Relaxed structures from a DFT study of Ta on Hf's site next to Zr on Hf's site in HfO2 (Pca21)

They can include metastable forms, forms that only their symmetry keeps from distorting, and reference structures, such as a clean host or a free molecule. Many lattices were held, and may come from another functional. Learned potentials proposed many of the starting structures, and made any amorphous part.

A supercell with the defect (46 Hf, 96 O, 1 Ta and 1 Zr atoms, net moment 1 μB), relaxed in HSE06:
144
Lattice="-5.2461 -10.0602 5.0588 -5.2461 5.0301 -10.1176 5.2461 -5.0301 -10.1176" pbc="T T T"
Ta -0.203 -1.163 -17.694
O -1.396 0.175 -16.461
O -1.412 -4.846 -16.435
O -0.704 -2.172 -15.925
Hf -2.451 -6.21 -15.164
Hf 0.17 -3.855 -15.167
Hf -2.45 -1.176 -15.175
O -3.839 -5.219 -13.909
O -1.215 -4.848 -13.909
O -3.837 -0.193 -13.912
O -1.217 0.187 -13.923
O -4.54 -7.891 -13.367
O -1.919 -7.207 -13.358
O -4.541 -2.861 -13.358
O 0.703 -2.862 -13.356
O -1.911 -2.177 -13.381
Hf -2.807 -8.902 -12.647
Hf -5.42 -6.206 -12.641
Hf -0.174 -6.208 -12.639
Hf -2.797 -3.858 -12.642
Hf 2.447 -3.858 -12.641
Hf -0.176 -1.172 -12.643
Hf -2.798 1.174 -12.645
O -4.029 -10.284 -11.394
O -1.408 -9.873 -11.383
O -4.03 -5.222 -11.38
O 1.217 -5.219 -11.382
O -1.409 -4.844 -11.382
O 3.84 -4.84 -11.378
O -4.034 -0.181 -11.378
O -1.411 0.187 -11.389
O -3.329 -7.905 -10.837
O -5.95 -7.208 -10.836
O -0.705 -7.198 -10.827
O -3.328 -2.858 -10.837
O 1.916 -2.862 -10.83
O -5.953 -2.169 -10.829
O -0.711 -2.17 -10.839
O -3.329 2.173 -10.84
Hf -2.446 -11.236 -10.108
Hf -5.068 -8.897 -10.123
Hf 0.175 -8.885 -10.107
Hf -2.452 -6.209 -10.113
Hf 2.803 -6.196 -10.107
Hf -5.072 -3.856 -10.111
Hf 0.169 -3.858 -10.115
Hf -2.452 -1.169 -10.109
Hf -5.07 1.187 -10.107
O -3.838 -10.248 -8.858
O -1.212 -9.874 -8.852
O -3.839 -5.218 -8.853
O 1.396 -5.217 -8.855
O -6.459 -4.843 -8.854
O -1.221 -4.842 -8.854
O -3.848 -0.173 -8.85
O -1.207 0.18 -8.863
O 4.006 -4.833 -8.846
O -6.462 0.21 -8.843
O -1.916 -12.229 -8.298
O -4.54 -7.892 -8.313
O 0.714 -7.887 -8.298
O -7.163 -7.199 -8.305
O -1.916 -7.202 -8.306
O 3.329 -7.159 -8.271
O -4.54 -2.854 -8.305
O 0.702 -2.858 -8.307
O -7.164 -2.163 -8.301
O -1.921 -2.166 -8.304
O -4.53 2.225 -8.301
Hf -0.172 -11.235 -7.578
Hf -2.798 -8.888 -7.584
Hf 2.452 -8.885 -7.573
Hf -5.419 -6.207 -7.583
Hf -0.176 -6.202 -7.584
Hf -8.043 -3.856 -7.582
Hf -2.799 -3.856 -7.582
Hf 2.44 -3.853 -7.588
Hf -5.422 -1.17 -7.577
Hf -0.175 -1.172 -7.583
Zr -2.795 1.194 -7.578
O -4.033 -10.248 -6.327
O 1.216 -10.246 -6.322
O -1.408 -9.872 -6.323
O -9.279 -5.217 -6.326
O -4.032 -5.218 -6.323
O 1.219 -5.22 -6.324
O -6.654 -4.843 -6.326
O -1.407 -4.842 -6.323
O -4.041 -0.193 -6.312
O -1.4 0.181 -6.321
O -0.705 -12.231 -5.77
O -3.327 -7.89 -5.779
O 1.918 -7.896 -5.765
O -5.952 -7.202 -5.777
O -0.704 -7.199 -5.774
O -8.576 -2.866 -5.772
O -3.33 -2.86 -5.774
O 1.923 -2.867 -5.774
O -5.954 -2.174 -5.774
O -0.705 -2.173 -5.776
O -3.325 2.157 -5.742
Hf -2.45 -11.234 -5.053
Hf -5.071 -8.885 -5.055
Hf -7.7 -6.201 -5.058
Hf -2.449 -6.203 -5.051
Hf -5.073 -3.857 -5.051
Hf 0.173 -3.858 -5.053
Hf -2.451 -1.172 -5.053
Hf 0.17 -13.923 -5.046
Hf 0.171 -8.886 -5.05
O -3.836 -10.246 -3.796
O -1.214 -9.872 -3.793
O -9.098 -5.239 -3.796
O -3.837 -5.217 -3.791
O -6.467 -4.839 -3.797
O -1.213 -4.842 -3.792
O -3.839 -0.191 -3.791
O -1.215 0.189 -3.793
O -7.153 -7.187 -3.251
O 0.707 -2.859 -3.251
O -1.922 -12.224 -3.243
O -4.539 -7.888 -3.246
O -1.915 -7.2 -3.245
O -4.54 -2.864 -3.24
O -1.919 -2.169 -3.25
Hf -2.796 -8.887 -2.523
Hf -5.415 -6.197 -2.524
Hf -0.173 -6.203 -2.518
Hf -2.793 -3.853 -2.517
Hf -0.175 -1.174 -2.526
O -4.028 -10.249 -1.266
O -1.406 -9.873 -1.264
O -4.031 -5.215 -1.26
O -1.407 -4.843 -1.26
O -3.327 -7.888 -0.715
O -5.952 -7.205 -0.722
O -3.324 -2.861 -0.704
O -0.715 -2.18 -0.735
Hf -2.447 -11.236 0.006
Hf -5.07 -8.888 0.006
Hf -2.45 -6.201 0.009
O -3.836 -10.248 1.263
O -3.836 -5.216 1.269
O -4.539 -7.889 1.811
